Simulation summary

When an O atom (bonded to 2 In, 1 Ga and 1 Zn; 3.70 Å from the defect) at interstitial H (charge -1; as a hydroxyl; nearest metals Zn at 2.5 Å, In at 2.5 Å, In at 2.5 Å, In at 2.7 Å and Zn at 2.9 Å) in a-InGaZnO (In:Ga:Zn = 4:2:3) is calculated with r²SCAN (remark: such values missed their lab check; a learned potential made the glass; it may ionize in a larger cell; metals trap two of the electrons, and in HSE06 such forms are almost never as stable as charge +1), the nuclear quadrupole coupling constant C_Q of ¹⁷O is 1.75 MHz and the η (EFG) is 0.59.

When the etch step (*O)3TiF + HF(g) → (*O)2TiF2···*OH (HF adding across the Ti-O back bond; Ti in place of the reacting Si atom) on (101)-oriented α-cristobalite SiO2 with 4.9 single surface silanol groups per square nanometer (cell area 1.63 nm²) is calculated with r2SCAN+rVV10 (remark: this method missed its lab check on barriers), the E_a (from the adsorbed state) is 0.32 eV, the energy of the transition state with respect to the infinitely separated reactants is -0.19 eV, the E_a,rev is 0.43 eV and the overall activation energy (maximum energy increase from any state to any subsequent state) is 0.32 eV.

We ran RPBE on rescaled rev-vdW-DF2 geometries on Cl in place of one Si atom 3.1 Å below the Si-terminated PtSi(011) surface (axes b < a < c) (remark: the same calculation in rev-vdW-DF2 missed its lab check on pure metals) and found that its substitutional formation energy E_f (μ_Cl from gaseous HCl minus 1/2 H2, μ_Si from bulk solid Si) is 3.62 eV and its solute segregation energy (zero at the corresponding site 5.1 Å deep, negative where this site is more stable) is 0.14 eV.

When aniline adsorbed on bare bixbyite Y2O3(111) (non-dissociative adsorption, θ = 0.52 nm⁻²) is calculated with HSE06-D3//r2SCAN+rVV10, the adsorption energy (negative if bound) is -1.92 eV.

When the gas-phase ligand exchange Ir(CH2CHCH2)(CO)3 + AlCl3 → IrCl(CO)3 + Al(CH2CHCH2)Cl2 is calculated with collision-limit rate theory on CCSD(T)//ωB97X-D3(BJ) (remark: not checked against measurements; no saddle was found, and the real rate may be far lower; one step's saddle wasn't found in DFT), the log10 of an upper limit on the rate constant (cm³ molecule⁻¹ s⁻¹) at 100 °C in the high-pressure limit is -20.7, the log10 of an upper limit on the rate constant (cm³ molecule⁻¹ s⁻¹) at 200 °C in the high-pressure limit is -18.0, the log10 of an upper limit on the rate constant (cm³ molecule⁻¹ s⁻¹) at 300 °C in the high-pressure limit is -16.2 and the log10 of an upper limit on the rate constant (cm³ molecule⁻¹ s⁻¹) at 400 °C in the high-pressure limit is -14.9.

We ran HSE06 on r2SCAN+rVV10 geometries on wz-AlN with a cation-site In concentration of 8.33% (uniform switching path through layered-hexagonal, (0001) film, ε_biax = +3%, one quasirandom Al44In4N48 cell) (remark: not checked against measurements) and found that its ferroelectric switching barrier is 257.9 meV per formula unit.

We ran DFT-LDA on Sr-site-substituted SrTiO3 in the perovskite structure (5 Ba per 8 f.u.) (one fully relaxed SQS supercell, Cm symmetry, a_pc ≤ b_pc ≤ c_pc) (remark: not checked against measurements; omits the quantum motion that keeps real SrTiO3 non-polar; includes local shifts around the defects) and found that its mean Ti polar displacement along the a axis is 0.051 angstrom, its average polar displacement of Ti along b is 0.059 angstrom and its average polar shift of Ti in the c direction is 0.059 angstrom.

We ran transition-state theory on rev-vdW-DF2//r2SCAN+rVV10 on the reaction O-H* + Ru(tmm)(CO)3 → O-Ru(CO)3(tmm·H)* (Ru(tmm)(CO)3 = tricarbonyl(trimethylenemethane)ruthenium) at a full inhibitor layer of bis(dimethylamino)dimethylsilane (bound by SiMe2(NMe2)2 + H* → SiC4H12N* + C2H7N; 1.7 per nm²) on amorphous HfO2 with 6.7×10¹⁴ OH/cm² (1.19 nm² supercell, gas pressure 10 Pa) (remark: not checked against measurements; one patch of a glass that a learned potential made; with estimated vibrations) and found that its log10(k/s⁻¹) from the adsorbed state at 250 °C is -8.6.

We ran ωB97X-D3(BJ) on gaseous CF3NF2 (name: pentafluoromethylamine) and found that its Hirshfeld q_min(F) is -0.06 e, its maximum Hirshfeld partial charge among the F atoms is -0.04 e, its net Hirshfeld charge on the C atom is 0.24 e and its net Hirshfeld charge on the N atom is 0.02 e.

When layered hexagonal (held flat) Al0.75Sc0.25N with B on 8.33% of the cation sites (clamped to the wurtzite phase's (0001) plane at 0% biaxial strain, one quasi-random Al32Sc12B4N48 cell) is calculated with r2SCAN+rVV10 (remark: not checked against measurements), the a-axis lattice constant is 3.206 angstrom and the c-axis lattice constant is 4.557 angstrom.

When Be-doped, O-deficient tetragonal Hf0.5Zr0.5O2 (P42/nmc) with Be on 6.25% of cation sites and compensating vacancies on 3.12% of O sites (fully relaxed, single Hf15Zr15Be2O62 SQS) is calculated with r²SCAN (remark: not checked against measurements; the tetragonal cell is distorted, and is tetragonal only on average), the tr(ε_∞)/3 is 4.67.

When oxygen vacancy in amorphous Ga–Zn–O (Ga:Zn = 1:2) (156-atom supercell, sample 2) is calculated with DD-PBE0 (remark: a learned potential made the glass; not checked against measurements; corrected for the glass's own relaxation), the depth of the thermodynamic transition level ε(+2/0) below the CBM, using the most stable site for each charge is 0.30 eV.

We ran scalar-relativistic r2SCAN on an isolated neutral Mg–Rb atom pair (lowest state found, E(AB) − E(A) − E(B)) (remark: not checked against measurements) and found that its potential energy of interaction with the atoms 3 Å apart is 0.405 eV, its potential energy of interaction with the atoms 3.25 Å apart is 0.097 eV and its potential energy of interaction with the atoms 3.5 Å apart is -0.071 eV.

When a perovskite SrTiO3/CaHfO3 (111) superlattice (2 and 2 cation planes in turn, stress-free, space group R3, pseudocubic axes a ≤ b ≤ c) is calculated with GGA-PBEsol (remark: the same calculation in r2SCAN+rVV10 missed its lab check; the cell is polar, so this may be a frozen ferroelectric's response; omits the quantum motion that keeps real SrTiO3 non-polar), the ω_soft (E ∥ a) is 196 cm^-1, the frequency of the soft mode polarized along b is 181 cm^-1, the soft phonon frequency for polarization along c is 196 cm^-1, the soft-mode fraction of the ionic dielectric tensor component ε_ion,aa is 0.13, the proportion of the ionic dielectric response along b arising from the soft phonon is 0.12 and the fraction of the c-axis ionic permittivity due to the soft mode is 0.11.

We ran PBE0-D3(BJ) on gaseous Sn(SMe)4 and found that its central-atom-to-ligand Sn-S distance is 2.393 angstrom, its q_IAO of the central Sn is 0.89 e and its Bader charge of the central Sn atom is 1.59 e.

When F_O in amorphous In-Ga-Zn-O (In:Ga:Zn = 2:2:1) (O site originally coordinated by two Ga at 1.88 and 1.93 Å and one In at 2.13 Å) is calculated with r²SCAN (remark: a learned potential made the glass; not checked against measurements; one site in one model; in a larger cell the conduction band may take its electrons), the (+/-) thermodynamic transition level below the conduction band edge is -0.82 eV.